{"compound": "Ti2AlC", "space_group": "P63/mmc", "system": "Cl trapped at a vacancy of Ti, Cl next to 3 Ti, one Al atom moved from its own site to a site of Ti", "method": "r²SCAN", "d_min(Cl-Ti) [Å]": 2.51, "Cl–vacancy distance (vacancy on the nearest ideal Al site) [Å]": 0.48}